{"formula": "single interstitial Ca atom in a-La₂O₃", "case": "Fermi level at mid-gap", "xc": "HSE06 on r²SCAN geometries", "remark": "not checked against measurements; a learned potential made the glass", "lowest-energy charge state [e]": 2}
{"formula": "single interstitial Ca atom in a-Zr₂Al₂O₇", "case": "Fermi level at mid-gap", "xc": "HSE06 on r²SCAN geometries", "remark": "not checked against measurements; a learned potential made the glass", "lowest-energy charge state [e]": 2}
{"formula": "single interstitial Rh atom in a-ZnSnO₃", "case": "Fermi level at mid-gap", "xc": "r²SCAN", "remark": "not checked against measurements; a learned potential made the glass", "lowest-energy charge state [e]": 3}
{"formula": "SiC", "sg": "#186", "case": "interstitial F at the core of the basal 90° Shockley partial dislocation with C core atoms, 4H polytype, Burgers vector 1/3⟨1-100⟩, line along ⟨11-20⟩, glide plane (0001), core structure: glide set, with the double-period reconstruction, one defect per 12.3 Å of line", "xc": "HSE06 on r²SCAN geometries", "remark": "not checked against measurements", "most stable charge state at the dislocation core with the Fermi level at mid-gap [e]": 0.00, "ground-state charge of the defect in bulk material away from the dislocation, EF at the middle of the band gap [e]": -1, "core-site defect level (+1/0) above bulk Ev [eV]": 1.06, "core-site defect level (0/-1) above bulk Ev [eV]": 1.92, "ε(+1/-1) − E_VBM in the bulk [eV]": 0.96}
{"formula": "single interstitial Ni atom in a-HfAl₂O₅", "case": "Fermi level at mid-gap", "xc": "HSE06 on r²SCAN geometries", "remark": "not checked against measurements; a learned potential made the glass", "lowest-energy charge state [e]": 2}
{"formula": "AlP", "sg": "F-43m", "case": "Zn on Al's site at the Al core of the 30° Shockley partial, Burgers vector 1/6⟨112⟩, line along ⟨110⟩, glide plane (111), core structure: glide set, with its core atoms paired along the line, one defect per 15.5 Å of line", "xc": "HSE06 on r²SCAN geometries", "remark": "not checked against measurements", "ground-state charge of the core-segregated defect, Fermi level 55% of the gap above the valence band edge [e]": 1, "lowest-formation-energy charge state in the bulk crystal, EF − EV = 55% of Eg [e]": -1, "ε(0/-1) − E_VBM in the bulk [eV]": 0.19}
{"formula": "InP", "sg": "#216", "case": "Si_In at the P core of the perfect 60° dislocation, Burgers vector 1/2⟨110⟩, line along ⟨110⟩, glide plane (111), core structure: glide set, with a 5/7 ring and a single period, one defect per 16.7 Å of line", "xc": "HSE06 on r²SCAN geometries", "remark": "not checked against measurements", "ground-state charge of the core-segregated defect, Fermi level 63% of the gap above the valence band edge [e]": 1, "lowest-formation-energy charge state in the bulk crystal, EF − EV = 63% of Eg [e]": 1}
{"formula": "GaAs", "sg": "#216", "case": "substitutional Si on the Ga site at the Ga core of a Lomer dislocation, Burgers vector 1/2⟨110⟩, line along ⟨110⟩, glide plane (001), core structure: 5/7 ring, one defect per 16.0 Å of line", "xc": "HSE06 on r²SCAN geometries", "remark": "not checked against measurements; the crystal between the cell's cores is strongly sheared", "ground-state charge of the core-segregated defect, Fermi level 47% of the gap above the valence band edge [e]": 1, "lowest-formation-energy charge state in the bulk crystal, EF − EV = 47% of Eg [e]": 1}
{"formula": "Si", "sg": "#227", "case": "W interstitial at the 90° Shockley partial dislocation, Burgers vector 1/6⟨112⟩, line along ⟨110⟩, glide plane (111), core structure: glide set, with the single-period reconstruction, one defect per 15.4 Å of line", "xc": "HSE06 on r²SCAN geometries", "remark": "not checked against measurements", "most stable charge state at the dislocation core with the Fermi level at mid-gap [e]": 0.00, "ground-state charge of the defect in bulk material away from the dislocation, EF at the middle of the band gap [e]": 0.00, "core-site defect level (+1/0) above bulk Ev [eV]": 0.31, "ε(+1/0) − E_VBM in the bulk [eV]": 0.37}
{"formula": "Ge", "sg": "#227", "case": "He interstitial at the perfect screw dislocation, Burgers vector 1/2⟨110⟩, line along ⟨110⟩, core structure: glide set, reconstructed with a double period, one defect per 16.1 Å of line", "xc": "HSE06 on r²SCAN geometries", "remark": "not checked against measurements; an electronic state is unsure", "ground-state charge of the core-segregated defect, Fermi level 48% of the gap above the valence band edge [e]": 0.00, "lowest-formation-energy charge state in the bulk crystal, EF − EV = 48% of Eg [e]": 0.00}
{"formula": "single interstitial Pt atom in a-Si₃N₄", "case": "Fermi level at mid-gap", "xc": "r²SCAN", "remark": "not checked against measurements; a learned potential made the glass; the guest binds to a flaw of the glass in some cells", "lowest-energy charge state [e]": 0.00}